Crystal, Symmetry, Case, Method, Remark, Result
HfO2, "Pca2_1, No. 29", "Ti_i migration, path: the lowest for long-range travel along one line, charge +4", r2SCAN meta-GGA, it may have changed its form; not checked against measurements, activation energy for migration under -2% biaxial strain in the (001) plane 2.408 eV
m-ZrO2, -, "Nb–vacancy pair moving on the Zr sublattice, path: the lowest for long-range travel along one line, charge -3", r2SCAN meta-GGA, a rival form or path lies close; it may have changed its form; not checked against measurements, activation energy for migration under -2% biaxial strain in the (001) plane 3.150 eV
alpha-quartz SiO2, P3221, "S migration by the interstitial mechanism, path: the lowest for long-range travel along one line, charge -2", r2SCAN meta-GGA, a rival form or path lies close; it may have changed its form; not checked against measurements, activation energy for migration under -2% biaxial strain in the (001) plane 0.445 eV
α-Al2O3, "R-3c, No. 167", "Ga_i migration, path: the lowest for long-range travel, charge +1", r2SCAN meta-GGA, a rival form or path lies close; it may have changed its form; not checked against measurements, activation energy for migration under -2% biaxial strain in the (001) plane 1.987 eV; Em under [100] uniaxial stress at +1% strain (most favourable orientation) 1.785 eV